Calculated properties

Formula  Symmetry  Case  Theory  Remark  Result
Si0.5Ge0.5(100) with the buckled-dimer p(2×2) reconstruction, originally bare, with an adsorbed Br density of 9.8 atoms nm⁻²  -  removal of one surface atom as SiBr4(g), surface unit cell of 1.23 nm²  HSE06//r2SCAN+rVV10  not checked against measurements; a rebuilt layer, which a real surface needn't reach; an upper bound; one random arrangement of the alloy  removal energy (at the easiest site found, with any ligands taken from the surface) 0.86 eV
clean Ti(0001)  -  N atom (in C6H12NSi2; bonded to 2 Si, and to 3 Ti of the surface) of reacted SiMe3(NHSiMe3) (split into C6H12NSi2 (on Ti) and 7 × H (on Ti)), adsorption density 0.84 nm⁻²  r2SCAN ΔSCF on r2SCAN+rVV10 geometries  its lab check passed, but had no case like this; other products may be lower  core-level N 1s binding energy (from the Fermi level, calibrated to one measured line) 397.30 eV
bare (100) face of diamond, reconstructed 2×1 with symmetric dimers  -  C atom (in CH3; bonded to 3 H, and to C of the surface) of reacted SiMe3(NMe2) (split into C4H12NSi (on C) and CH3 (on C)), adsorption density 0.99 nm⁻²  r2SCAN+rVV10  other products may be lower  bond length C-H 1.09 Å; bond length C-C (to the surface) 1.52 Å; height above the adsorbate-free surface's top heavy atom 1.5 Å
the reactant complex of the gas-phase ligand exchange Ir(acac)3 + BH3 → IrH(acac)2 + BH2OC(CH3)(CHC(CH3)(O))  -  singlet; acac: acetylacetonate  PW6B95-D3(BJ)//ωB97X-D3(BJ)  not checked against measurements  enthalpy at 298 K relative to the separated reactants -64.3 kJ/mol
beta-Si3N4  P63/m  Rh on Si's site, charge 0, spin 1/2, about Cs symmetry  r2SCAN on HSE06 geometries  -  net spin on all the N atoms 0.40 electrons; net spin on all the Rh atoms 0.55 electrons; net spin on all the Si atoms 0.05 electrons
Al2O3/Ge(001) stack  -  O atom (bonded to 2 Al at 1.80 to 1.96 Å and 1 Ge at 1.89 Å; 2.1 Å from the defect's centre; 1.8 Å into the amorphous Al2O3 from the interface) at a Ge dangling bond (backed by three Ge) with added F (charge 0; 0.4 Å into the amorphous Al2O3 from the interface) in a stack  PBEsol ΔSCF on HSE06 geometries  atoms' shifts narrowly missed their lab check; one small model of the interface; the defect has rebonded away from its first site  core-level O 1s binding-energy shift (relative to the mean line inside the amorphous Al2O3 without the defect) -0.48 eV; initial-state part of the O 1s shift (relative to the mean line inside the amorphous Al2O3 without the defect) 0.49 eV; final-state (screening) part of the O 1s shift (relative to the mean line inside the amorphous Al2O3 without the defect) -0.97 eV
bare amorphous InGaZnO4  -  one impact of a neutral 25 eV Cl atom, incident along the normal, on a line that passes 0.86 Å from O 2.0 Å below the top and 1.02 Å from Zn 2.0 Å below the top, slab at 0 K, at the moment of the greatest force on the projectile  PBEsol on r2SCAN geometries  not checked against measurements; one trajectory, not a mean; a learned potential made the glass  potential energy (relative to the slab at rest and the projectile far away) 11.13 eV
cubic yttrium oxide  -  N-vacancy pair (N_O–V_O), charge +2, spin 1/2, about C1 symmetry, nucleus: O with 4 Y at 2.24 to 2.34 Å, 2.89 Å from the atom with the most spin  r2SCAN on HSE06 geometries  in a test radical the isotropic part was over 25% off the all-electron value  isotropic ¹⁷O hyperfine coupling a -8.98 MHz; axial ¹⁷O hyperfine coupling b (A∥ = a + 2b) -6.99 MHz
Ti(CH3)2Cp2 adsorbed on Si-terminated C54-TiSi2(111) precovered with 7.7 CH3 per nm²  -  1.82 nm² cell  RPBE//rev-vdW-DF2  the same calculation in rev-vdW-DF2 missed its lab check on clean surfaces; the surface itself rearranges  adsorption energy (negative if bound) 0.48 eV; change in adsorption energy from the clean surface (positive if weaker) 0.12 eV
the aqueous cleavage of the Si-N bond of SiF3-NHBH2 (a cluster model of SiBN) by HF  -  3 further explicit waters, etchant at 1 mol/L, associative path  PBE0-D3(BJ)/SMD//B3LYP-D4  this method missed its lab check; in ωB97M-V/SMD it lies below a neighboring minimum, so is no barrier from that side  Gibbs energy of the third transition state relative to the separated reactants (Si-N breaks, 25 °C) 25.9 kJ/mol
Mo3Al  Pm-3n  Be atom occupying a Mo lattice site (Be_Mo), chemical-potential range limited by precipitation of the pure elements or by vacancies forming spontaneously, without other compounds as competing phases  PBEsol on r2SCAN geometries  not checked against measurements  solution energy (Mo-rich, Be from bulk Be) 1.71 eV; solution energy (Al-rich, Be from bulk Be) 1.39 eV
gaseous IrMeF3  -  name: trifluoro(methyl)iridium  G0W0@ωB97X-D3(BJ)//ωB97X-D3(BJ)  not checked against measurements; a ground state's spin is unsure  binding energy of occupied level 7 (counted from the highest, with levels of like energy grouped) 13.6 eV; binding energy of occupied level 8 (counted from the highest, with levels of like energy grouped) 14.2 eV; binding energy of occupied level 9 (counted from the highest, with levels of like energy grouped) 14.4 eV; binding energy of occupied level 10 (counted from the highest, with levels of like energy grouped) 14.8 eV; binding energy of occupied level 11 (counted from the highest, with levels of like energy grouped) 14.8 eV; binding energy of occupied level 12 (counted from the highest, with levels of like energy grouped) 15.1 eV
NbSi2  P6222  Nb migration by the vacancy mechanism, self-diffusion  RPBE on r2SCAN geometries  not checked against measurements; an upper bound; activation energies built on it missed their lab check  migration barrier (along [001]) 4.50 eV; upper bound on the migration barrier (in all three dimensions) 4.73 eV
W  Im-3m  Al-O pair (Al on W's site and interstitial O), 108-site supercell, 1.76 Å apart, sharing no host neighbours, O beside 5 W  DFT (r2SCAN)  -  change in the relaxation volume on pairing -3.6 Å³; largest displacement of a host atom 0.21 Å; Bader charge of Al 1.92 e; shortest Al-W distance 2.60 Å; displacement of Al off the lattice site 0.39 Å; Bader charge of O -1.46 e
Ta at the Σ11 (332)[1-10] symmetric tilt grain boundary in fcc Cu  -  one solute atom per 1.20 nm²  RPBE  the same calculation in r2SCAN missed its lab check  segregation energy from a substitutional site in bulk Cu (negative if bound) (most stable site) -0.30 eV
pre-reactive complex for the protonolysis reaction WO(NH2)Cl3 + NH3 → WO(NH2)2Cl2 + HCl in the gas phase  -  spin multiplicity 1  r2SCAN-D4//ωB97X-D3(BJ)  not checked against measurements  enthalpy at 298 K relative to the separated reactants -95.4 kJ/mol
4H-silicon carbide  -  Mg-Si pair (Mg_Si–Si_C), energetically preferred configuration in each charge state  DD-r2SCAN  not checked against measurements  relaxation volume (charge 0) 17.9 Å³; slope of the formation energy with tensile biaxial strain in the (001) plane (charge 0) -736 meV/%; slope of the formation energy with tensile strain under uniaxial stress along [100] (charge 0) -294 meV/%
clean Ir(111)  -  ordered monolayer of the thiol C11H25NS (R-SH → RS* + ½ H2, R = 11-aminoundecyl), packing density 4.49 molecules/nm², 2 per supercell  rev-vdW-DF2  -  number of gauche bonds in the tails 0 per cell; mean number of bonds to the surface 2.5 per molecule; mean bond length from the molecule's S to the surface's Ir 2.47 Å
wurtzite AlN  P63mc  Si on Al's site next to Ti on Al's site, charge -1, C1 symmetry, local vibrational mode: the only one, mainly a stretch of N-Si  DFT (r2SCAN)  -  share of the mode's kinetic energy (on an N 1.68 Å from the defect's Si) 0.70; share of the mode's kinetic energy (on the defect's Si) 0.22; angle of the motion from the c axis (for the defect's Si) 67 degrees
reaction of Ta(CH3O)3(NH2)2 with NH3 to form Ta(CH3O)2(NH2)3 and CH3OH in the gas phase  -  -  ωB97X-D3(BJ)  -  activation entropy at 298 K and 1 bar (from separated reactants, singlet path) -159.8 J/(mol K); zero-point contribution to the activation enthalpy (from separated reactants, singlet path) -2.3 kJ/mol
tetragonal SrTiO3  I4/mcm  Ir on Ti's site, charge +1, spin 1, about C1 symmetry, nucleus: Sr with 12 O at 2.64 to 2.87 Å, 3.4 Å from the atom with the most spin  DD-PBE0 on HSE06 geometries  some of the distortion may be the host's own; the sign means little, as η is near 1  quadrupole coupling eQVzz/h of ⁸⁷Sr -7.57 MHz
bare InP(110) surface  -  reaction CBr4(g) → CBr3* + Br* (dissociative adsorption; CBr3 goes to the P atom and Br to the In atom) at two top atoms that face each other across a trough (bare In and bare P), surface cell area 1.47 nm²  HSE06-D3(BJ)//r2SCAN+rVV10  not checked against measurements; other bonds change too  reaction energy (from the separated reactants to the product) -2.23 eV
attack of H3PO4(aq) that breaks the Si–N bond of Si(OH)3-NH2 (a cluster representing silicon nitride)  -  6 additional explicit H₂O, etchant at 1 mol L⁻¹, associative reaction path  ωB97M-V/SMD//B3LYP-D4  this method missed its lab check; ωB97M-V's Si-N barriers are far below those from measured etch rates  gas-phase electronic part of the Gibbs energy barrier at 25 °C 54.0 kJ/mol; continuum solvation part of the Gibbs energy barrier at 25 °C -16.8 kJ/mol; zero-point part of the Gibbs energy barrier at 25 °C -9.6 kJ/mol; thermal enthalpy part of the Gibbs energy barrier at 25 °C 0.4 kJ/mol; entropic (-TΔS) part of the Gibbs energy barrier at 25 °C -1.2 kJ/mol
amorphous In-Ga-Zn oxide (In:Ga:Zn = 3:1:1)  -  In atom (bonded to 5 O; 3.90 Å from the defect) at interstitial H (charge -1; as H on metal; nearest metals Zn at 1.6 Å, In at 1.9 Å, In at 3.0 Å, In at 3.4 Å and In at 3.5 Å)  HSE06 on r2SCAN geometries  such values missed their lab check, which had only other elements; a learned potential made the glass; usually not the lowest form at this charge  quadrupole coupling C_Q of ¹¹⁵In 208 MHz
(0001)-oriented LaF3 surface  -  ligand transfer F* + HBr → Br* + HF, which hands Br to a top La atom (originally bonded to 9 F), surface unit cell of 1.33 nm²  r2SCAN+rVV10  -  Bader charge of the reacting La atom at the transition state 2.40 e; Bader charge of the reacting F atom at the transition state -0.77 e; Bader charge of the reacting H atom at the transition state 0.61 e; Bader charge of the reacting Br atom at the transition state -0.64 e
beta-gallium oxide  C2/m  S-vacancy pair (S_O–V_Ga), Ga site: 4-fold O coordination, mean distance 1.84 Å, O site: 3-fold Ga coordination, mean distance 1.87 Å, net moment 0 μB (q = +3) and 1 μB (q = +2)  HISS  it has rearranged away from the named sites; the same atoms are lower as another defect; one charge is never the lowest (negative U); from an extrapolated curve; such values missed their lab check  relaxation energy (charge +2, from the geometry of charge +3) 1.86 eV; Huang Rhys factor (charge +2, from the geometry of charge +3) 72
the reaction CH2CHCHCH* → CHCHCHCH* + H* on Hf/N-terminated HfN(100)  -  -  optB88-vdW//rev-vdW-DF2  the same calculation in rev-vdW-DF2 missed its lab check  activation barrier from the adsorbed reactant 1.01 eV
the gas-phase ligand exchange Ru(C2H5)Cp(CO)2 + SiH(CH3)3 → RuHCp(CO)2 + Si(CH2CH3)(CH3)3  -  -  ωB97X-D3(BJ)  -  Ru-C distance (reacting bond in the first reactant) 2.13 Å; Ru-C Mayer bond order (reacting bond in the first reactant) 0.91; Hirshfeld charge on the Ru in the first reactant 0.33 e; Si-H distance (reacting bond in the second reactant) 1.49 Å; Si-H Mayer bond order (reacting bond in the second reactant) 0.94; Hirshfeld charge on the Si in the second reactant 0.36 e
fluorinated m-HfO2(-111) (18.3 F/nm²)  -  one impact of a neutral 25 eV Ne atom, normal incidence, aimed 0.1 Å from the highest Hf atom, on a line passing 0.54 Å from an F 1.8 Å above the top and 0.10 Å from an Hf at the top, slab at 0 K, at the moment of greatest force on the projectile  DFT (r2SCAN)  not checked against measurements; one trajectory, not a mean  potential energy (relative to the slab at rest and the projectile far away) 10.62 eV
additional C atom in a-Ti42C17N41  -  average over simulation cells, zero-point energy not included  DFT (r2SCAN)  not checked against measurements; the glass itself settled at a site, which makes this unsure; a most stable site has a host atom moved to another place, and a lower one may have been missed; a learned potential made the glass  solution energy at the most stable site (per atom, from diamond) 0.10 eV
cubic gallium arsenide  -  Ga-Te pair (Ga_As–Te_As), charge 0, spin 1/2, about Cs symmetry, nucleus: Ga with 4 Ga at 2.38 to 2.56 Å, part of the defect and with the most spin  r2SCAN on HSE06 geometries  the isotropic part lacks core polarization; in a test radical the isotropic part was over 25% off the all-electron value  isotropic ⁶⁹Ga hyperfine coupling a -79.8 MHz; axial ⁶⁹Ga hyperfine coupling b (A∥ = a + 2b) 74.2 MHz
(Ca, Zr) co-substituted perovskite SrTiO3 (1 Ca on Sr sites and 1 Zr on Ti sites per 8 formula units)  -  single stress-free SQS, space group P1, pseudocubic axes a ≤ b ≤ c, single-domain response at 0 K and constant strain  DFT (PBEsol)  the same calculation in r2SCAN+rVV10 missed its lab check; the perovskite cell's tilts and polarity may come from its cation order; the cell is polar, so this may be a frozen ferroelectric's response; omits the quantum motion that keeps real SrTiO3 non-polar  mean static permittivity 99.0; static permittivity along a 93.9; static permittivity along b 128; static permittivity along c 75.0